DFT results

In0.1875Al0.375Ga0.4375N/GaN on GaN(10−10) / HSE06 with spin–orbit coupling / electron barrier from the first layer into the second 0.103 eV / calculated first layer's gap 3.220 eV / calculated second layer's gap 3.222 eV
tetragonal KAgO(101)/rhombohedral MgPdF6(01-12) interface / r2SCAN+rVV10 with HSE06 band edges / valence offset (film less substrate) 2.74 eV / conduction offset (film less substrate) 1.47 eV
N-doped WSi2(110)/Si(001) interface (N on Si site), 1.12·10¹⁴ at./cm² / r2SCAN (remark: another sort of site lies lower; an idealized interface; this method failed its lab check) / segregation energy (from the interior of Si) -1.48 eV / segregation energy (from the interior of WSi2) -3.29 eV / partition energy (inside WSi2 less inside Si) 1.81 eV / shift of the electron barrier (doped less clean) 0.12 eV
interface of KTaO3 with CaTiO3, pseudomorphic on SrTiO3(001) / a dielectric-dependent hybrid with spin–orbit coupling (remark: this method failed a lab check: barrier for electrons) / electron barrier from the first layer into the second 0.227 eV